Calculated properties

At the DFT-LDA level, PtSe (R3m) shows a calculated bandgap of 0.00 eV.

According to HSE06 hybrid DFT, hexagonal InGaO3 (P6_3/mmc) has a calculated bandgap of 3.28 eV. As measured, InGaO3 (β-Ga2O3 type, C2/m) has a band gap of 3.3 eV (approximate).

At the HSE06 hybrid DFT level, YScSeS (Pm) shows a calculated bandgap of 0.00 eV.

At the rVV10 level, SnSeTe (P-3m1) ((0001) plane strained biaxially by +3%, remaining dimensions unchanged) shows a calculated bandgap of 0.00 eV.

According to r2SCAN+D4, RbKAuAs (Ama2) (pressure: 3 GPa) has a calculated bandgap of 1.20 eV.

At the SCAN level, Be2ZnCdSe4 (Pc) shows a calculated bandgap of 2.65 eV.

At the r2SCAN meta-GGA level, TlMgInCl6 (P312) shows a calculated bandgap of 3.87 eV.

At the HSE06 hybrid DFT level, CsBiSTe (R3m) shows a calculated bandgap of 1.86 eV.